Relaxed structures from a DFT study of these cases:
- a regular C-C bond with added N near the interface of SiO2 on the polar faces of 4H-SiC (model 4)
- a regular C-C bond near the interface of SiO2 on the polar faces of 4H-SiC (model 4)

They can include metastable forms and reference structures, such as a clean host or a free molecule. Learned potentials proposed many of the starting structures, and made any amorphous part.

A periodic cell (C92H8NO62Si118, net moment 1 μB), relaxed in r2SCAN:
281
Lattice="11.0972 0 0 -0.4268 11.089 0 -0.2095 -0.4619 25.8273" pbc="T T T"
C 8.886 4.117 0.639
C 10.215 9.211 0.552
C 1.648 0.39 0.707
C 9.74 1.119 0.715
C 6.713 1.912 0.682
C 0.764 3.325 0.708
C 7.178 9.958 0.682
C 4.182 10.662 0.738
C 3.771 2.57 0.826
C 5.923 4.71 0.806
C 2.949 5.529 0.775
C -0.04 6.274 0.758
C 8.049 7.027 0.784
C 5.074 7.732 0.822
C 2.185 8.556 0.761
Si 6.317 0.147 1.252
Si 0.354 1.604 1.342
Si 8.452 2.367 1.293
Si 10.596 4.564 1.338
Si 1.683 6.783 1.302
Si 9.773 7.516 1.304
Si 0.807 9.743 1.307
Si 8.922 10.455 1.255
Si 3.352 0.837 1.374
Si 2.482 3.812 1.353
Si 7.63 5.299 1.367
Si 4.647 6.002 1.359
Si 6.774 8.233 1.378
Si 5.448 3.051 1.513
Si 3.845 8.967 1.51
C 6.354 0.125 3.193
C 0.369 1.595 3.232
C 8.474 2.345 3.208
C 10.608 4.553 3.233
C 1.669 6.786 3.218
C 9.77 7.521 3.213
C 0.801 9.723 3.212
C 8.917 10.458 3.179
C 3.36 0.843 3.264
C 5.481 3.055 3.347
C 2.496 3.808 3.255
C 7.629 5.29 3.259
C 4.661 6.013 3.262
C 6.781 8.252 3.261
C 3.815 8.984 3.345
Si 9.755 1.1 3.837
Si -0.047 6.287 3.843
Si 10.19 9.236 3.845
Si 7.207 9.982 3.843
Si 1.648 0.36 3.866
Si 6.783 1.828 3.884
Si 3.765 2.569 3.912
Si 0.789 3.32 3.869
Si 8.908 4.057 3.869
Si 5.929 4.794 3.909
Si 2.938 5.537 3.864
Si 8.067 7.021 3.867
Si 5.091 7.74 3.91
Si 2.082 8.496 3.879
Si 4.235 10.724 3.894
C 9.759 1.1 5.738
C -0.051 6.28 5.736
C 10.19 9.241 5.737
C 7.206 9.982 5.742
C 1.654 0.365 5.758
C 6.784 1.832 5.776
C 3.782 2.574 5.788
C 0.795 3.315 5.757
C 8.911 4.051 5.756
C 5.93 4.794 5.785
C 2.937 5.537 5.753
C 8.062 7.016 5.754
C 5.08 7.752 5.782
C 2.078 8.5 5.761
C 4.23 10.723 5.778
Si 8.063 0.605 6.4
Si 5.074 1.35 6.424
Si 2.078 2.093 6.408
Si 10.188 2.82 6.393
Si 7.212 3.558 6.407
Si 4.216 4.3 6.4
Si 1.225 5.043 6.373
Si 9.339 5.779 6.377
Si 6.355 6.52 6.402
Si 3.364 7.262 6.388
Si 0.369 8.005 6.378
Si 8.483 8.747 6.375
Si 5.506 9.485 6.403
Si 2.515 10.227 6.392
Si 10.616 10.965 6.381
C -0.046 -0.116 8.276
C 8.064 0.605 8.297
C 5.076 1.346 8.328
C 2.089 2.104 8.306
C 10.19 2.819 8.297
C 7.213 3.557 8.303
C 4.221 4.294 8.289
C 1.225 5.043 8.259
C 9.333 5.777 8.268
C 6.344 6.519 8.283
C 3.363 7.261 8.274
C 0.368 8.007 8.27
C 8.479 8.747 8.268
C 5.504 9.485 8.305
C 2.517 10.229 8.283
Si 1.668 0.378 8.908
Si 9.764 1.093 8.935
Si 6.791 1.834 8.942
Si 0.795 3.332 8.92
Si 8.92 4.057 8.928
Si 5.927 4.791 8.907
Si 2.934 5.527 8.88
Si -0.056 6.269 8.877
Si 8.049 7.016 8.881
Si 5.068 7.756 8.911
Si 2.085 8.499 8.885
Si 10.185 9.251 8.885
Si 7.214 9.976 8.932
Si 4.218 10.705 8.95
Si 3.801 2.581 8.957
C 2.932 5.519 10.746
C -0.056 6.272 10.749
C 8.043 7.018 10.746
C 1.68 0.392 10.783
C 9.765 1.087 10.839
C 6.8 1.828 10.834
C 0.79 3.34 10.816
C 8.921 4.063 10.832
C 5.925 4.789 10.784
C 5.064 7.75 10.802
C 2.082 8.498 10.758
C 10.188 9.257 10.759
C 7.215 9.976 10.834
C 3.821 2.584 10.888
C 4.216 10.693 10.859
Si 1.657 6.762 11.339
Si 9.761 7.519 11.32
Si 0.38 1.603 11.423
Si 2.505 3.812 11.434
Si 7.624 5.302 11.413
Si 4.628 6.012 11.382
Si 6.781 8.249 11.423
Si 0.807 9.751 11.357
Si 6.357 0.11 11.482
Si 3.378 0.856 11.505
Si 8.508 2.338 11.487
Si 5.559 3.076 11.478
Si 10.617 4.589 11.487
Si 3.766 8.947 11.47
Si 8.92 10.444 11.507
C 9.744 7.521 13.135
N 5.855 3.15 13.206
C 4.607 5.959 13.25
C 1.658 6.76 13.173
C 0.793 9.762 13.194
C 0.382 1.608 13.283
C 2.393 3.888 13.337
C 7.602 5.337 13.293
C 6.781 8.248 13.316
C 6.342 0.136 13.388
C 3.358 0.707 13.427
C 8.545 2.343 13.407
C 3.752 8.86 13.429
C 10.587 4.64 13.483
C 8.923 10.41 13.532
Si 8.118 7.038 13.826
Si 1.611 0.327 13.902
Si 5.9 4.767 13.853
Si 2.883 5.589 13.878
Si -0.019 6.493 13.928
Si 5.111 7.639 13.914
Si 1.876 8.434 13.931
Si 10.327 9.089 13.941
Si 9.804 1.093 14
Si 6.822 1.887 13.962
Si 0.725 3.328 13.986
Si 8.853 4.132 14.004
Si 4.216 10.576 13.968
Si 7.147 9.943 14.061
C 3.225 3.083 14.17
C 3.625 1.865 14.374
C 0.361 8.012 15.163
H 4.141 1.636 15.303
O 8.451 6.988 15.442
O 1.416 0.404 15.543
O 5.685 4.836 15.48
O 2.795 5.583 15.508
O 5.397 7.441 15.53
O 10.009 1.174 15.644
O 6.894 1.985 15.596
O 0.748 3.043 15.623
O 8.618 4.346 15.634
O 4.253 10.473 15.607
O 6.805 9.846 15.697
Si 0.415 1.534 16.185
H 0.352 8.059 16.245
Si 8.477 5.737 16.481
Si 5.629 6.136 16.482
Si 5.476 10.152 16.619
Si 2.895 5.522 17.116
Si 6.7 1.861 17.198
O 7.056 5.97 17.28
O 9.802 5.736 17.394
O 6.202 0.369 17.508
O 4.343 6.218 17.472
O 5.505 2.878 17.565
O 1.455 6.137 17.564
O 0.552 1.472 17.77
O 4.93 9.156 17.795
O 3.159 4.106 17.863
O 7.991 2.007 18.188
Si -0.023 6.222 18.244
Si 4.436 3.44 18.631
O -0.374 7.773 18.584
O 10.481 10.393 19.146
Si 0.224 0.886 19.232
Si 4.58 9.619 19.323
O 3.919 -0.271 19.429
O 3.728 2.283 19.461
O 0.044 5.25 19.558
Si -0.029 8.963 19.623
O 5.349 4.323 19.666
O 10.099 1.797 19.801
Si 8.478 1.979 19.754
O 1.574 9.009 19.757
O 5.937 10.041 20.032
O 1.575 0.939 20.126
Si 3.196 0.965 20.176
O 2.254 6.473 20.243
O 4.024 8.374 20.206
O 7.891 3.391 20.342
Si 2.521 8.029 20.63
O 7.956 0.778 20.729
Si 6.414 3.899 20.829
Si 1.084 5.461 20.762
O 8.241 9.28 20.937
O 10.572 8.504 21.098
Si 7.065 10.365 21.096
O 1.807 4.157 21.403
O 5.795 2.604 21.571
O 3.653 1.074 21.741
O 8.574 6.753 21.718
Si 9.146 8.266 21.798
O 6.535 5.147 21.851
O 0.392 6.183 22.037
O 2.137 8.221 22.209
Si 4.572 2.158 22.505
O 6.562 10.09 22.617
Si 7.483 6.105 22.734
O 3.784 3.505 22.947
Si 2.445 4.373 22.899
Si 1.388 7.027 23.033
O 2.615 5.955 23.298
O 6.633 7.38 23.362
O 9.182 8.565 23.406
Si 6.251 8.948 23.732
O 5.209 1.54 23.871
O 8.228 5.17 23.875
O 4.643 9.035 23.945
O 7.655 2.545 24.043
O 2.971 -0.344 24.139
O 0.998 1.434 24.106
O 10.123 3.255 24.088
O 1.473 3.932 24.086
O -0.02 10.062 24.072
O 0.329 7.469 24.178
Si 10.372 8.682 24.513
Si 8.651 3.73 24.571
Si 1.474 0.005 24.678
Si 0.474 2.847 24.689
Si 6.272 2.272 24.853
Si 3.469 9.625 24.872
O 7.045 9.456 25.055
O 5.741 3.832 25.214
O 2.457 8.327 25.198
H 9.539 0.667 25.442
H 2.776 5.075 25.512
H -0.252 5.795 25.491
H 7.8 6.565 25.521
H 3.626 2.12 25.56
H 4.805 7.276 25.556

A periodic cell (C92H8NO62Si118, charge -1), relaxed in r2SCAN:
281
Lattice="11.0972 0 0 -0.4268 11.089 0 -0.2095 -0.4619 25.8273" pbc="T T T"
C 8.883 4.115 0.637
C 10.21 9.21 0.553
C 1.645 0.387 0.705
C 9.737 1.116 0.713
C 6.71 1.91 0.678
C 0.76 3.322 0.708
C 7.175 9.957 0.682
C 4.179 10.659 0.735
C 3.768 2.568 0.823
C 5.92 4.709 0.804
C 2.946 5.527 0.774
C -0.044 6.272 0.755
C 8.045 7.025 0.782
C 5.07 7.729 0.819
C 2.183 8.554 0.759
Si 6.314 0.145 1.254
Si 0.35 1.601 1.343
Si 8.449 2.365 1.293
Si 10.593 4.562 1.339
Si 1.68 6.781 1.302
Si 9.769 7.514 1.305
Si 0.804 9.741 1.308
Si 8.918 10.453 1.258
Si 3.348 0.835 1.374
Si 2.478 3.81 1.354
Si 7.627 5.298 1.368
Si 4.644 5.999 1.36
Si 6.77 8.231 1.379
Si 5.444 3.049 1.512
Si 3.842 8.965 1.51
C 6.35 0.121 3.191
C 0.365 1.591 3.229
C 8.471 2.341 3.205
C 10.605 4.55 3.23
C 1.665 6.783 3.215
C 9.767 7.518 3.21
C 0.798 9.719 3.21
C 8.913 10.454 3.178
C 3.357 0.839 3.262
C 5.478 3.052 3.344
C 2.492 3.805 3.251
C 7.626 5.287 3.255
C 4.658 6.011 3.259
C 6.778 8.249 3.259
C 3.812 8.98 3.342
Si 9.752 1.096 3.839
Si -0.051 6.284 3.845
Si 10.186 9.232 3.848
Si 7.203 9.978 3.846
Si 1.645 0.356 3.869
Si 6.78 1.825 3.885
Si 3.761 2.566 3.913
Si 0.786 3.316 3.87
Si 8.905 4.054 3.869
Si 5.926 4.791 3.91
Si 2.935 5.534 3.865
Si 8.064 7.017 3.87
Si 5.088 7.736 3.913
Si 2.078 8.492 3.882
Si 4.231 10.72 3.897
C 9.755 1.093 5.732
C 2.934 5.533 5.748
C -0.055 6.276 5.732
C 10.187 9.236 5.736
C 7.202 9.976 5.74
C 1.651 0.359 5.754
C 6.781 1.827 5.771
C 3.779 2.569 5.782
C 0.791 3.31 5.752
C 8.907 4.048 5.75
C 5.927 4.791 5.779
C 8.059 7.012 5.752
C 5.077 7.747 5.78
C 2.075 8.495 5.758
C 4.226 10.718 5.775
Si 8.059 0.599 6.401
Si 5.071 1.345 6.425
Si 2.075 2.087 6.409
Si 10.181 2.814 6.391
Si 7.208 3.554 6.407
Si 4.213 4.296 6.399
Si 1.221 5.039 6.374
Si 9.337 5.775 6.382
Si 6.352 6.516 6.405
Si 3.36 7.258 6.391
Si 0.367 8.001 6.384
Si 8.48 8.743 6.381
Si 5.501 9.48 6.409
Si 2.511 10.221 6.398
Si 10.613 10.96 6.385
C -0.049 -0.122 8.274
C 8.06 0.596 8.291
C 5.074 1.339 8.319
C 2.086 2.097 8.297
C 10.179 2.809 8.283
C 7.208 3.552 8.296
C 4.218 4.291 8.277
C 1.221 5.036 8.251
C 9.331 5.771 8.268
C 6.342 6.517 8.28
C 3.36 7.257 8.269
C 0.366 8.001 8.271
C 8.478 8.742 8.269
C 5.499 9.48 8.306
C 2.514 10.222 8.284
Si 1.667 0.374 8.915
Si 9.759 1.085 8.936
Si 6.788 1.827 8.94
Si 0.783 3.322 8.909
Si 8.915 4.049 8.93
Si 5.922 4.787 8.909
Si 2.931 5.522 8.881
Si -0.054 6.262 8.887
Si 8.047 7.009 8.889
Si 5.062 7.75 8.92
Si 2.083 8.491 8.9
Si 10.185 9.245 8.895
Si 7.21 9.969 8.938
Si 3.801 2.578 8.954
Si 4.212 10.703 8.959
C 2.93 5.507 10.729
C 8.044 7.012 10.749
C 1.679 0.387 10.783
C 9.757 1.076 10.833
C 6.8 1.818 10.823
C 0.769 3.325 10.781
C 8.915 4.055 10.825
C 5.923 4.788 10.776
C -0.05 6.263 10.751
C 5.057 7.744 10.805
C 2.082 8.486 10.767
C 10.191 9.25 10.764
C 7.21 9.967 10.835
C 3.825 2.585 10.861
C 4.209 10.695 10.864
Si 9.767 7.508 11.328
Si 0.373 1.592 11.42
Si 2.482 3.797 11.411
Si 7.62 5.293 11.42
Si 4.616 5.999 11.391
Si 1.67 6.74 11.377
Si 6.775 8.238 11.429
Si 0.814 9.745 11.372
Si 6.352 0.107 11.484
Si 3.374 0.878 11.518
Si 8.505 2.33 11.488
Si 5.562 3.073 11.466
Si 10.615 4.577 11.484
Si 3.762 8.948 11.484
Si 8.917 10.433 11.513
C 9.76 7.508 13.138
N 5.92 3.15 13.168
C 2.322 3.814 13.23
C 1.71 6.709 13.2
C 0.818 9.762 13.208
C 0.355 1.573 13.276
C 7.603 5.329 13.295
C 4.611 5.945 13.25
C 6.775 8.234 13.318
C 6.339 0.137 13.387
C 3.354 0.819 13.45
C 8.556 2.331 13.406
C 3.753 8.888 13.439
C 10.586 4.621 13.466
C 8.916 10.392 13.533
Si 8.125 7.028 13.822
Si 1.628 0.345 13.905
Si 0.729 3.296 13.942
Si 5.882 4.75 13.862
Si 0.023 6.471 13.917
Si 5.092 7.632 13.916
Si 1.891 8.392 13.931
Si 10.344 9.077 13.947
Si 9.801 1.071 13.999
Si 6.836 1.883 13.951
Si 8.86 4.129 13.998
Si 2.957 5.362 13.951
Si 4.188 10.63 13.975
Si 7.135 9.931 14.055
C 3.387 3.333 14.18
C 3.714 2.05 14.32
H 4.411 1.812 15.124
C 0.368 7.996 15.163
O 8.444 6.994 15.443
O 1.432 0.415 15.549
O 5.753 4.856 15.496
O 2.704 5.67 15.547
O 5.382 7.449 15.538
O 10.014 1.158 15.645
O 6.914 1.986 15.593
O 0.749 3.039 15.591
O 8.636 4.351 15.636
O 4.241 10.515 15.616
O 6.791 9.845 15.695
Si 0.421 1.542 16.168
H 0.372 8.035 16.245
Si 8.48 5.743 16.478
Si 5.645 6.148 16.487
Si 5.466 10.167 16.61
Si 2.891 5.536 17.131
Si 6.704 1.865 17.188
O 7.072 5.994 17.302
O 9.805 5.743 17.399
O 6.217 0.372 17.515
O 4.358 6.205 17.481
O 5.514 2.884 17.567
O 1.468 6.159 17.643
O 0.544 1.49 17.762
O 4.917 9.169 17.792
O 3.15 4.117 17.885
O 7.993 2.017 18.189
Si -0.031 6.233 18.258
Si 4.439 3.45 18.62
O -0.401 7.781 18.608
Si 0.224 0.902 19.219
O 10.483 10.406 19.153
Si 4.571 9.624 19.317
O 3.91 -0.268 19.436
O 3.746 2.289 19.467
O 0.017 5.266 19.584
Si -0.036 8.974 19.63
Si 8.478 1.983 19.749
O 5.353 4.327 19.666
O 10.099 1.804 19.807
O 1.568 9.008 19.763
O 5.926 10.041 20.039
O 1.575 0.958 20.119
Si 3.195 0.977 20.171
O 4.017 8.378 20.206
O 2.254 6.472 20.276
O 7.893 3.391 20.352
Si 2.517 8.032 20.637
O 7.955 0.778 20.725
Si 6.414 3.902 20.825
Si 1.069 5.467 20.775
O 8.232 9.277 20.938
O 10.572 8.528 21.114
Si 7.06 10.367 21.092
O 1.787 4.159 21.416
O 5.795 2.612 21.578
O 3.645 1.084 21.741
O 8.579 6.757 21.722
O 6.537 5.151 21.849
Si 9.145 8.273 21.802
O 0.383 6.192 22.054
O 2.136 8.23 22.219
Si 4.566 2.166 22.503
O 6.563 10.094 22.618
Si 7.485 6.107 22.732
O 3.778 3.513 22.946
Si 2.437 4.378 22.903
Si 1.386 7.037 23.041
O 2.609 5.959 23.307
O 6.632 7.382 23.36
O 9.174 8.569 23.411
Si 6.25 8.951 23.73
O 5.201 1.544 23.87
O 8.228 5.169 23.874
O 4.641 9.036 23.942
O 7.652 2.544 24.041
O 2.966 -0.349 24.137
O 1 1.435 24.105
O 10.12 3.252 24.087
O 1.47 3.933 24.094
O -0.03 10.068 24.074
O 0.326 7.478 24.186
Si 10.365 8.687 24.518
Si 8.649 3.729 24.57
Si 1.471 0.005 24.678
Si 0.471 2.846 24.692
Si 6.267 2.272 24.852
Si 3.466 9.623 24.871
O 7.041 9.456 25.055
O 5.74 3.832 25.211
O 2.456 8.324 25.195
H 9.535 0.662 25.441
H 2.774 5.074 25.511
H -0.256 5.793 25.488
H 7.797 6.564 25.518
H 3.622 2.117 25.557
H 4.803 7.273 25.554

A periodic cell (C92H8NO62Si118, charge +2, net moment 1 μB), relaxed in HSE06:
281
Lattice="11.0972 0 0 -0.4268 11.089 0 -0.2095 -0.4619 25.8273" pbc="T T T"
C 10.211 9.208 0.561
C 1.639 0.39 0.728
C 9.732 1.121 0.73
C 6.706 1.917 0.702
C 0.757 3.327 0.724
C 8.879 4.121 0.659
C 7.169 9.96 0.673
C 3.764 2.571 0.846
C 5.917 4.712 0.818
C 2.94 5.532 0.794
C -0.046 6.279 0.777
C 8.041 7.029 0.805
C 5.063 7.734 0.842
C 2.18 8.562 0.773
C 4.175 10.663 0.761
Si 6.312 0.149 1.258
Si 8.445 2.372 1.302
Si 10.589 4.568 1.347
Si 1.676 6.789 1.315
Si 9.765 7.518 1.316
Si 0.799 9.743 1.317
Si 8.914 10.454 1.252
Si 3.343 0.838 1.385
Si 0.345 1.605 1.351
Si 2.473 3.815 1.363
Si 7.621 5.302 1.383
Si 4.641 6.003 1.37
Si 6.765 8.239 1.386
Si 5.44 3.055 1.526
Si 3.836 8.969 1.527
C 6.345 0.127 3.202
C 0.358 1.597 3.244
C 8.465 2.349 3.219
C 10.598 4.556 3.246
C 1.659 6.79 3.232
C 9.759 7.522 3.227
C 0.79 9.723 3.225
C 8.905 10.458 3.184
C 3.35 0.845 3.279
C 2.485 3.811 3.267
C 7.619 5.293 3.275
C 4.651 6.016 3.276
C 6.77 8.256 3.275
C 5.472 3.059 3.364
C 3.804 8.985 3.364
Si 9.742 1.101 3.831
Si -0.057 6.29 3.843
Si 10.178 9.237 3.843
Si 7.197 9.985 3.842
Si 1.636 0.36 3.863
Si 6.775 1.831 3.88
Si 3.754 2.572 3.909
Si 0.778 3.322 3.865
Si 8.898 4.061 3.869
Si 5.92 4.797 3.911
Si 2.927 5.541 3.863
Si 8.056 7.024 3.869
Si 5.081 7.741 3.914
Si 2.07 8.497 3.883
Si 4.225 10.726 3.892
C 9.742 1.101 5.74
C -0.063 6.282 5.745
C 10.175 9.241 5.744
C 1.64 0.364 5.762
C 6.773 1.837 5.78
C 3.771 2.577 5.794
C 0.781 3.318 5.76
C 8.899 4.055 5.764
C 5.92 4.799 5.794
C 2.925 5.54 5.76
C 8.048 7.019 5.767
C 5.068 7.753 5.797
C 2.066 8.5 5.773
C 7.191 9.984 5.751
C 4.217 10.724 5.784
Si 8.046 0.608 6.391
Si 5.065 1.351 6.405
Si 2.062 2.093 6.385
Si 10.173 2.821 6.378
Si 7.2 3.563 6.397
Si 4.205 4.307 6.384
Si 1.213 5.046 6.364
Si 9.329 5.783 6.373
Si 6.343 6.523 6.402
Si 3.351 7.262 6.386
Si 0.356 8.008 6.374
Si 8.468 8.751 6.37
Si 5.492 9.487 6.399
Si 2.502 10.226 6.382
Si 10.597 10.965 6.364
C 11.024 -0.117 8.264
C 8.039 0.61 8.301
C 5.067 1.346 8.318
C 2.07 2.102 8.288
C 10.172 2.817 8.289
C 7.201 3.564 8.308
C 4.212 4.301 8.281
C 1.215 5.042 8.26
C 9.323 5.783 8.274
C 6.329 6.523 8.299
C 3.349 7.257 8.287
C 0.354 8.009 8.277
C 8.46 8.753 8.272
C 5.485 9.487 8.314
C 2.501 10.226 8.285
Si 1.637 0.373 8.858
Si 9.74 1.093 8.91
Si 6.774 1.846 8.922
Si 3.787 2.584 8.882
Si 0.776 3.33 8.882
Si 8.914 4.062 8.908
Si 5.915 4.794 8.892
Si 2.922 5.522 8.868
Si -0.063 6.272 8.868
Si 8.038 7.022 8.87
Si 5.048 7.76 8.911
Si 2.071 8.494 8.881
Si 10.166 9.252 8.87
Si 7.194 9.98 8.923
Si 4.2 10.71 8.925
C 1.63 0.383 10.739
C 8.033 7.028 10.744
C 9.726 1.084 10.822
C 3.797 2.578 10.81
C 0.765 3.328 10.79
C 8.922 4.068 10.822
C 5.916 4.791 10.809
C 2.928 5.498 10.763
C -0.053 6.271 10.752
C 5.042 7.762 10.818
C 2.073 8.488 10.77
C 10.167 9.259 10.754
C 7.186 9.988 10.837
C 6.777 1.854 10.856
C 4.192 10.711 10.871
Si 9.759 7.518 11.304
Si 0.788 9.736 11.329
Si 3.309 0.863 11.363
Si 0.333 1.594 11.372
Si 5.505 3.08 11.395
Si 2.473 3.774 11.354
Si 7.638 5.311 11.383
Si 4.618 6.027 11.386
Si 1.659 6.746 11.355
Si 6.764 8.256 11.417
Si 6.341 0.129 11.477
Si 8.501 2.353 11.467
Si 10.619 4.59 11.469
Si 3.745 8.97 11.483
Si 8.896 10.441 11.498
C 9.774 7.514 13.121
C 0.31 1.586 13.231
C 1.726 6.668 13.205
C 0.824 9.762 13.17
C 3.26 1.008 13.344
C 2.526 3.587 13.306
C 7.653 5.33 13.261
C 4.621 5.993 13.261
C 6.773 8.253 13.31
C 6.331 0.184 13.384
C 8.538 2.378 13.393
N 5.684 3.147 13.403
C 10.654 4.623 13.477
C 3.729 8.988 13.462
C 8.902 10.403 13.529
C 3.366 2.427 13.651
Si 1.537 0.352 13.838
Si 8.137 7.059 13.809
Si 0.742 3.248 13.949
Si 5.98 4.924 13.878
Si 2.952 5.423 13.89
Si 0.016 6.485 13.927
Si 5.086 7.717 13.931
Si 1.9 8.414 13.928
Si 10.339 9.088 13.932
Si 9.777 1.08 13.988
Si 6.913 1.843 14.034
Si 8.903 4.146 14.016
Si 4.178 10.775 13.995
Si 7.118 9.943 14.061
C 4.61 2.767 14.288
C 0.379 8.014 15.139
H 4.69 3.003 15.342
O 8.453 7.007 15.416
O 1.443 0.409 15.476
O 5.785 4.949 15.485
O 2.859 5.337 15.505
O 5.365 7.507 15.536
O 10.031 1.181 15.614
O 7.004 1.97 15.639
O 0.832 2.984 15.574
O 8.629 4.39 15.623
O 4.218 10.703 15.622
O 6.717 9.872 15.669
Si 0.435 1.506 16.177
H 0.384 8.064 16.22
Si 8.493 5.782 16.489
Si 5.651 6.233 16.513
Si 5.421 10.228 16.626
Si 2.917 5.47 17.126
Si 6.753 1.871 17.253
O 7.082 6.064 17.293
O 9.828 5.761 17.367
O 4.331 6.24 17.441
O 6.255 0.384 17.543
O 5.529 2.889 17.512
O 1.469 6.093 17.494
O 0.56 1.435 17.748
O 4.851 9.209 17.754
O 3.218 4.093 17.905
O 8.021 2.044 18.232
Si 0.012 6.217 18.232
O -0.311 7.772 18.545
Si 4.501 3.42 18.654
O 10.52 10.378 19.136
Si 0.251 0.866 19.235
Si 4.581 9.601 19.331
O 3.942 -0.286 19.481
O 3.808 2.245 19.452
O 0.071 5.238 19.529
O 5.442 4.293 19.65
Si -0.003 8.947 19.619
O 10.127 1.767 19.808
Si 8.51 1.966 19.805
O 1.595 9.001 19.764
O 5.976 9.975 19.986
O 1.61 0.958 20.099
Si 3.227 0.964 20.199
O 2.251 6.459 20.219
O 4.034 8.337 20.18
O 7.943 3.373 20.405
Si 2.533 8.006 20.628
O 7.947 0.751 20.721
Si 1.089 5.448 20.759
Si 6.462 3.888 20.865
O 8.265 9.283 20.947
O 10.57 8.469 21.069
Si 7.064 10.333 21.089
O 1.806 4.149 21.404
O 5.812 2.601 21.584
O 8.567 6.754 21.732
O 3.655 1.101 21.76
Si 9.156 8.257 21.802
O 6.547 5.146 21.864
O 0.39 6.175 22.02
O 2.148 8.193 22.201
Si 4.585 2.178 22.521
O 6.531 10.059 22.596
Si 7.482 6.111 22.755
O 3.804 3.532 22.93
Si 2.445 4.363 22.9
Si 1.381 7.012 23.024
O 2.595 5.94 23.303
O 6.627 7.378 23.38
O 9.2 8.562 23.404
Si 6.234 8.942 23.739
O 5.208 1.565 23.891
O 8.219 5.179 23.9
O 4.631 9.033 23.972
O 0.955 1.417 24.131
O 7.657 2.553 24.072
O 10.123 3.284 24.11
O 1.498 3.89 24.092
O -0.009 10.046 24.09
O 2.966 -0.339 24.169
O 0.333 7.457 24.174
Si 10.381 8.671 24.517
Si 8.649 3.743 24.589
Si 1.465 0.001 24.697
Si 0.466 2.844 24.701
Si 6.272 2.286 24.876
Si 3.458 9.625 24.896
O 7.026 9.455 25.061
O 5.742 3.838 25.247
O 2.446 8.334 25.233
H 9.532 0.675 25.458
H 2.762 5.078 25.531
H -0.256 5.805 25.509
H 7.792 6.559 25.542
H 3.624 2.119 25.581
H 4.79 7.283 25.578
